Calculated properties

1. a single Co adatom on Mo(110) with Ag in a quarter of its top layer: RPBE (remark: not checked against measurements; functionals disagree on its spin; the added element's arrangement is assumed) hopping diffusion barrier in the easiest direction 1.086 eV, barrier for exchange with a surface atom 1.140 eV